Calculations on (H3O)(H2)Cl·2H2O in Cc with r²SCAN + spin-orbit coupling yield a spin splitting ΔEVB of 24 meV, a linear spin-splitting coefficient for holes of 0.15 eV Å and a spin-orbit-induced spin splitting in the conduction band of 0.00 meV.
Calculations on NASICON-type NaTi₂(AsO₄)₃ with r²SCAN + spin-orbit coupling yield a spin splitting ΔEVB of 0.00 meV, a linear spin-splitting coefficient for holes of 0.00 eV Å, a spin-orbit-induced spin splitting in the conduction band of 0.00 meV and a spin-splitting strength α in the conduction band of 0.00 eV Å.